First-principles data

Crystal	Space group	Case	Theory	Remark	Result
a Ge dangling bond (backed by two Si and one Ge) near the interface of SiO2 on relaxed Si0.5Ge0.5(001)	-	1.4 Å into the Si0.5Ge0.5 from interface 1, total charge 0, reaction: Ge• + H2O → Ge-OH + H	RPBE	one path at one site in one model; the released atom ends up bonded, not free; not checked against measurements	energy difference between final and initial states, E$_f$ − E$_i$ 0.80 eV
inward diffusion of Cl at the Cu(100) surface	-	1.7 Cl atoms/nm², from its most stable site on the surface to that 2.15 to 4.3 Å deep	RPBE on rescaled rev-vdW-DF2 geometries	not checked against measurements; a lower route may have been missed; the saddle leads to a state with a displaced host atom	overall activation barrier E$_a$ (not ZPE-corrected) 5.51 eV
GaN	P63mc	interstitial Ni at the threading edge (a-type) dislocation, Burgers vector 1/3⟨11-20⟩, line along [0001], glide plane (1-100), core structure: 5/7 ring, one defect per 10.4 Å of line	HSE06 on r2SCAN geometries	not checked against measurements	most stable charge state at the dislocation core with the Fermi level 51% of the way up the gap 0.00 e; equilibrium charge state q in the bulk for E$_F$ = E$_{VBM}$ + 51% of E$_g$ 1 e; 0/-1 charge-state transition energy at the dislocation core, referenced to the bulk valence band edge 2.48 eV; +2/+1 charge-state transition energy in the bulk crystal, away from the dislocation, referenced to the bulk valence band edge 1.30 eV; +1/0 charge-state transition energy in the bulk crystal, away from the dislocation, referenced to the bulk valence band edge 2.35 eV
a-ZrSiO$_4$	-	one triplet O2 molecule	transition-state theory on r2SCAN on r2SCAN+rVV10 geometries	not checked against measurements; a learned potential made the glass; the search can miss sites where the gas takes an electron or reacts; uncertain by an order of magnitude or more; a real film may be far more permeable; in some cells a lower path may be missing	base-10 logarithm of the dilute-gas permeability P in mol/(m s Pa) at 25 °C, median across 5 cells -55.6; base-10 logarithm of the dilute-gas permeability P in mol/(m s Pa) at 200 °C, median across 5 cells -40.8; base-10 logarithm of the dilute-gas permeability P in mol/(m s Pa) at 400 °C, median across 5 cells -33.2; base-10 logarithm of the dilute-gas permeability P in mol/(m s Pa) at 900 °C, median across 5 cells -25.5
adsorbate-free bixbyite Y$_2$O$_3$(111)	-	etch step *Y + *OH + HCl(g) → *Y-Cl + H2O(g) (HCl turning OH into H2O; once the site has reacted with 1 HCl), simulation box with 1.94 nm² in-plane area	HSE06-D3(BJ)//r2SCAN+rVV10	not checked against measurements	adsorption energy ΔE$_{ads}$ of the unreacted species (more negative = more strongly bound) -0.40 eV; ΔE (separated reactants → separated products) -0.53 eV; ΔE (separated reactants → adsorbed products) -1.13 eV; desorption energy of the gas-phase product 0.60 eV
TaC	Fm$\bar{3}$m, #225	Rh diffusing by the vacancy mechanism, at a Ta lattice site with a paired Ta vacancy, rich limits bounded by the pure elements or by spontaneously forming vacancies, no competing compounds included	PBEsol on r2SCAN geometries	the same calculation in r2SCAN missed its lab check; diffusion in real samples may be far faster	Ta-rich activation energy for diffusion via equilibrium vacancies 7.77 eV; C-rich activation energy for diffusion via equilibrium vacancies 7.34 eV
α-cristobalite SiO2(101) with 4.9 single silanols per nm²	-	band of the Si-O stretch of O bonded to Mo and Si (mixed with the Mo-O stretch of O bonded to Mo and Si; one mode per cell) at the reacting site before the step O-MoOCl3* + H2S → O-MoOCl2(SH)* + HCl (earlier: MoOCl4 binds at O-H and loses Cl as HCl), 1.6 nm² cell	rev-vdW-DF2	such values missed their lab check in r2SCAN+rVV10	harmonic wavenumber 934 cm-1
a-InGaZnO$_4$ with 6.9 surface OH sites per nm²	-	band of the symmetric Si-Cl stretch of Cl bonded to Si (the 2nd highest in wavenumber of 3 such; one mode per cell) at the reacting site before the step O-H* + O-Si(SiCl3)Cl2* → (O)2Si(SiCl3)Cl* + HCl (earlier: Si2Cl6 binds at O-H and loses Cl as HCl; SiCl3 = trichlorosilyl), computational cell 1.2 nm² in area	rev-vdW-DF2	such values missed their lab check in r2SCAN+rVV10; one small patch, and a learned potential made the glass	harmonic wavenumber 437 cm-1
Mo_Al substitutional defect near the interface of amorphous Al$_2$O$_3$ on 1L MoS$_2$	-	d = 5.0 Å from interface 1 into a-Al$_2$O$_3$, local coordination 4 × O	HSE06+D3(BJ)	one site in one model; includes a wider rearrangement of the stack; not converged with the cell's size; this method missed its lab check	E(+2/+1) − E$_v$, 1L-MoS$_2$ 1.19 eV; (+2/+1) CTL below the CBM of monolayer MoS$_2$ 0.93 eV; +2/+1 CTL referenced to the VBM of amorphous Al$_2$O$_3$ 1.95 eV; trap depth below the conduction band of amorphous Al$_2$O$_3$, +2/+1 transition 3.48 eV
Si-I	-	substitutional Zn atom next to a Cr interstitial defect, most favourable atomic arrangement for each defect charge	DD-r2SCAN	-	defect relaxation volume for q = 0 8.4 Å^3; lowest (most negative or least positive) strain derivative of the formation energy among defect orientations, (001) biaxial tension, q = 0 -85 meV/%; (dE_f/dε_∥)_max over orientations, (001) biaxial strain, tension positive, q = 0 -26 meV/%; strain sensitivity of the defect formation energy under [110] uniaxial tensile stress, signed minimum over orientations (q = 0) -51 meV/%; strain derivative of the defect formation energy for uniaxial stress along [110] (tensile strain positive), charge state 0, maximum over defect orientations 13 meV/%
Al$_3$Hf	I4/mmm, #139	self-supporting film (orientation (101), thickness 0.81 nm), D0_22, 9-layer slab, both surfaces Al-terminated, cleavage plane 0.90 Å above the next Al plane	RPBE on rescaled r2SCAN geometries	this method missed its lab check on elements' work functions; partly reconstructed from the ideal cut	work function 4.00 eV
bare GaAs(110)	-	intact adsorbed SiH(NMe2)3, coverage 0.74 per nm²	r2SCAN on r2SCAN+rVV10 geometries	-	adsorbate-induced VL shift vs. the surface before adsorption -0.97 eV